First-principles data

LDA gives Ta₂ZnBr₅Cl in Cm, No. 8 (remark: doubtful: the average over energy may be far from the value at the Fermi level itself, and can even change the other way) a density of states within about 0.4 eV of the Fermi energy of 0.449 states/eV per atom.

SOGGA11 gives the point defect Ge_In in ordered In₀.₂₅Ga₀.₂₅Al₀.₅Sb in P4̄2m, No. 111 (1 of 6 replaced) (remark: doubtful: it includes the strain energy of another functional's geometry) a substitutional energy of 0.35 eV.

HSE06 predicts that NbRu₂RhAl₂ in P4mm, No. 99 has a calculated band gap of 0.00 eV.

HISS predicts that a (001)-oriented NbIr surface in Pmma, No. 51 (14.5 Å thick layer) has a density of states within about 0.4 eV of the Fermi energy of 0.698 states/eV per atom.

TM gives HgAuCu₄Sb₂S₈ in Amm2, No. 38 (remark: doubtful: it includes the strain energy of another functional's geometry) a formation energy per atom of -0.09 eV per atom.

LDA (VWN) gives a slab model of the (001) surface of Sr₃Rh₄Zn₂ (film thickness ~8 Å, plane indexed on the ordered lattice, Ir replacing the outermost Rh atoms) (remark: doubtful) a density of states within about 0.2 eV of the Fermi energy of 1.131 states/eV per atom.

HSEsol gives a (112̄0)-oriented ordered In₀.₂₅Al₀.₇₅P₀.₇₅Sb₀.₂₅ surface in R3m, No. 160 (4.1 Å thick layer) an electron affinity (EA) of 3.52 eV.

HSE06 gives a (112̄0)-oriented Ba₂AuCu surface in R3m, No. 160 (6.8 Å thick layer) a density of states within about 0.2 eV of the Fermi energy of 0.523 states/eV per atom.

r2SCAN gives Fe substituting for Cr in MgCrF6 in R-3 (1 in 4) (remark: doubtful) a substitutional energy of 3.08 eV.

r2SCAN+rVV10 gives CaCrNiAs2 in I-4m2 (remark: doubtful) a density of states within about 0.4 eV of the Fermi energy of 0.373 states/eV per atom, a spin polarisation in the vicinity of the Fermi level of 63.30 % and a maximum local spin moment of 2.744 Bohr magnetons.

r2SCAN gives the point defect Ga_Ni× (next to 6 Ga, 1 Ge and 6 Ni) in Ni₄Ga₃Ge in R3, No. 146 (32-atom supercell) a mean radial shift ⟨Δr⟩ of the defect's first neighbours (negative if inward) of 0.039 angstrom and a largest atomic shift in the host crystal of 0.167 angstrom.

PET-OMat-S (machine-learned potential) predicts that Na3Sr3La3O2F16 in P1 (far pair) has an energy of the pair relative to the two isolated defects of 0.110 eV.

HSE06 predicts that the (100) surface of Mg2AuGaSe4 in I-42m (14.8 Å film) has an ionization potential of 6.62 eV.

PBEsol+D3 predicts that Sr2Zn2P3 in P-1 has a calculated HOMO-LUMO energy gap ΔE_HL of 0.139 eV.

mBEEF predicts that Mg7Sc7PSe13 in R3 has a density of states within about 0.4 eV of the Fermi energy of 0.500 states/eV per atom.

SevenNet-0+D3(BJ) (machine-learned potential) gives the point defect Csᵢ× in Cs₂As₃ in Fmmm, No. 69 (in the cesium-rich limit, using a cell of 30 atoms) a formation energy of -0.47 eV.

PBEsol+SOC predicts that the point defect Mn_Li in LiNbO₂ in P6₃/mmc, No. 194 (doped with 12.5% manganese) has a cell spin magnetic moment of 4.005 Bohr magnetons, a maximum local spin moment of 4.102 Bohr magnetons and a max. abs. orbital moment on a single atom of 0.046 Bohr magnetons.

HSE06 predicts that a (100)-oriented SrIr₂In₂ surface in I4/mmm, No. 139 (4.5 Å thick layer) has a calculated band gap of 0.00 eV.

LAK gives V₃C₂ in P4/mbm, No. 127 a density of states within about 0.4 eV of the Fermi energy of 0.489 states/eV per atom.

HSE06 gives a (110)-oriented La₃NTeSe surface in P2₁/m, No. 11 (11.4 Å thick layer) a calculated band gap of 0.00 eV.

HSE06 gives a neutral Hf vacancy (14-fold site) in Hf3Rh4In in R-3m (32-atom cell) a density of states within about 0.4 eV of the Fermi energy of 0.521 states/eV per atom.

GFN1-xTB (tight binding) predicts that ordered PbS₀.₂Te₀.₆Se₀.₂ in Imm2, No. 44 has a highest phonon frequency at q = 0 for the cell used in the calculation of 254.4 cm-1.

HISS predicts that a (110)-oriented RhCoZnSn surface in F4̄3m, No. 216 (8.6 Å thick layer) (remark: doubtful: it includes the strain energy of another functional's geometry) has a surface energy σ of 1.23 J/m^2.

HSE12s predicts that VPt₃S₂Se₆ in Pm, No. 6 has a calculated band gap of 0.00 eV.

r2SCAN+SOC predicts that the (100) surface of BaRu2Ge2 in Fddd (6.3 Å film) has a density of states within about 0.2 eV of the Fermi energy of 0.685 states/eV per atom.

N12 predicts that a (110)-oriented elpasolite K₂NaCrF₆ surface (11.7 Å thick layer) has a magnetic moment per atom of 0.30 μB per atom.

HSE06 gives ordered Al₀.₇₅Ga₀.₂₅O in C2, No. 5 an average volume per atom of 12.8 Å³/atom.

EAM (force field) gives Ti₄CuNiAl₆ in P3̄m1, No. 164 (remark: doubtful: it relaxed to a cell whose proportions differ from the given one's by over 8%) a G_VRH of 22.99 GPa, a VRH Young's modulus of 63.01 GPa, a highest phonon frequency at q = 0 for the cell used in the calculation of 428.1 cm-1, an E_mix (ref. Ti₂NiAl₃ and Ti₂CuAl₃, both P63/mmc) of 0.048 meV/atom, a ν_H of 0.370 and a v_L (polycrystal) of 5.212 km s⁻¹.

rVV10 predicts that an atomically thin sheet of AlPSe₃ in R3, No. 146 (thickness 1 layer) has a hole effective mass m_h* harmonically averaged over directions of 0.349 m_e.

PBEsol gives the point defect N_C in Hf₂TlC MAX phase (1 of 8 replaced) a substitutional energy of -1.75 eV.

PET-OMat-S (machine-learned potential) predicts that Ag₅Cu in P4/mmm, No. 123 has a bulk modulus B of 92 GPa.

r2SCAN gives a (010)-oriented ordered Rb₀.₅K₀.₅N₂ surface in C2/m, No. 12 (4.4 Å thick layer) a surface energy σ of 0.31 J/m^2.